With r²SCAN+rVV10, we obtain for monoclinic ZrO₂, space group P21/c, with Si on 3.12% and Ti on 3.12% of cation sites (stress-free, one quasi-random Zr30SiTiO64 cell) an ECN of Si of 4.0, a mean Si bond length of 1.667 angstrom, an ECN of Zr of 6.6, a mean Zr bond length of 2.136 angstrom, an ECN of Ti of 5.0 and a mean Ti bond length of 1.965 angstrom.